Rb₂NaAlH₆ (space group Fm-3m, No. 225)
functional: SevenNet-0 (machine-learned potential)
bulk modulus B0: 23 GPa

ordered In₀.₅Al₀.₅BP₂ (space group Pmm2, No. 25), pressure: 2.5 GPa
functional: r2SCAN meta-GGA
remark: without LO-TO splitting
highest Γ-point phonon frequency: 670 cm^-1

TeBr₃ (space group Cm, No. 8), pressure: 1 GPa
functional: optB88-vdW
atomic volume: 33 Å^3/atom

Sc₂AuCu (space group Fm-3m, No. 225)
functional: HSE06 hybrid DFT
lowest optical-branch frequency at the BZ center (negative for an imaginary mode): 57.80 cm^-1

Ba3Pb2SnS6 (space group C2)
functional: HSE06 hybrid DFT
theoretical band gap Eg: 2.6 eV

BiInSb₂S₆ (space group Cm, No. 8), pressure: 4 GPa
functional: HSE06+D3(BJ)
theoretical minimum direct band gap: 1.233 eV

ordered Al₀.₁₂₅In₀.₇₅Ga₀.₁₂₅N (space group P3m1, No. 156)
functional: HISS
theoretical minimum direct band gap: 1.764 eV

Sc₂ZnTiO₆ (space group R-3, No. 148)
functional: r2SCAN+D3(BJ)-ATM
directional harmonic mean hole mass ⟨1/mh*⟩⁻¹: 1.095 mₑ